r2SCAN meta-GGA predicts that a-InGaZnO<sub>4</sub>:F_i (charge -1, as a fluoride ion, with F bonded to Ga at 2.02 Å, In at 2.22 Å, Zn at 2.29 Å) (remark: a learned potential made the glass) has a highest harmonic wavenumber of the defect's atoms, with the host held of 352 cm-1 and a Bader charge of that F of -0.81 e.
r2SCAN+rVV10 gives the reaction [C4H9S]* + HfCl4 → Cl* + [C4H9S]HfCl3 at a full inhibitor layer of butanethiol (bound by BuSH → C4H9S* + ½ H2; 6.1 per nm²), less one molecule per cell, on bare Cu(111) (1.48 nm² cell) (remark: not checked against measurements; from a constrained structure, not a true saddle; the products lie above the transition state; the top may be a constrained point on the way into the layer) a transition-state energy (relative to the separated reactants) of 0.35 eV.
PBE0-D3(BJ) predicts that the gas-phase reaction MoBr5 + SiH4 → MoHBr4 + SiH3Br has a magnitude of the transition state's imaginary frequency of 143 cm-1, a Si-H distance in the transition state (breaking bond) of 1.661 Å, a Mo-Br distance in the transition state (breaking bond) of 2.660 Å, a Mo-H distance in the transition state (forming bond) of 1.769 Å and a Br-Si distance in the transition state (forming bond) of 2.619 Å.
r2SCAN+rVV10 gives the reaction O(surface) + Cl2(g) → 2 Cl(surface) + 1/2 O2(g) on initially bare rutile TiO2(110), after replacing 1.7 O per nm² by 2 Cl each (1.15 nm² cell) (remark: not checked against measurements; a rebuilt layer, which a real surface needn't reach; sensitive to the slab's thickness) a mean reaction energy (from zero up to this coverage) of -0.71 eV.
transition-state theory on RPBE with rev-vdW-DF2's prefactor predicts that an isolated Al adatom on clean Ta-terminated θ-TaN(0001) (remark: the same calculation in r2SCAN+rVV10 missed its lab check on barriers; only a scale, as the barrier is under 3 kT) has a rate per path of hopping in the easiest direction (400 °C) of 1.8e+11 s⁻¹.
binary-encounter-Bethe (BEB) theory on Hartree-Fock orbitals with an ωB97M-V threshold predicts that gaseous Mo(O)HCl (name: chlorohydridooxomolybdenum) (remark: not checked against measurements; Hartree-Fock's electronic state may differ from DFT's) has a total electron-impact ionization cross section at 10 eV of 0.0187 Å², a total electron-impact ionization cross section at 12 eV of 0.163 Å², a total electron-impact ionization cross section at 15 eV of 0.966 Å², a total electron-impact ionization cross section at 20 eV of 3.04 Å², a total electron-impact ionization cross section at 30 eV of 5.86 Å² and a total electron-impact ionization cross section at 50 eV of 8.15 Å².
transition-state theory on HSE06-D3(BJ)//r2SCAN+rVV10 predicts that tricarbonyl(trimethylenemethane)ruthenium adsorbed on a full inhibitor layer of acetylacetone (enol) (bound by Hacac + OH* → C5H7O2* + H2O; 3.6 per nm²) on amorphous Al2O3 with 7.2 OH per nm² (1.11 nm² cell, gas at 10 Pa) (remark: not checked against measurements; one patch of a glass that a learned potential made; the slab has a lower form; with estimated vibrations) has a log10 of the equilibrium fractional coverage by the intact molecule, ignoring reactions (250 °C) of -8.9.
r2SCAN ΔSCF on r2SCAN+rVV10 geometries predicts that a surface O atom (bonded to H and Zn, and to Zn of the adsorbate; 0.6 Å above the adsorbate-free surface's top heavy atom) beside the adsorbed product of the step O-ZnEt* + O3 → O-Zn(OOOEt)* (earlier: ZnEt2 binds at O-H and loses Et as C2H6) on hydroxylated wurtzite ZnO(0001) with a bridging OH density of 5.6 × 10¹⁴ cm⁻² (coverage 0.92 per nm²) (remark: its lab check passed, but had no case like this; the slab has an unscreened polarization field; the product may have lower forms) has a final-state (screening) part of the O 1s shift (relative to the substrate's own line) of 1.17 eV.